MnLa2BaS5 (#140) by r2SCAN and HSE06 => electronic contribution to the dielectric constant 6.08, ε_ionic 15.4, optical index n 2.47, double refraction 0.008, electronic zero-frequency reflectivity R(0) 0.179, electronic polarizability volume 33.4 Å³ per formula unit
RbCdCO3F (#187) by r2SCAN (remark: has imaginary modes) => electronic contribution to the dielectric constant 2.71, optical index n 1.65, double refraction 0.143, electronic zero-frequency reflectivity R(0) 0.060, electronic polarizability volume 8.86 Å³ per formula unit, maximum polar-mode LO frequency ω_LO 1543 1/cm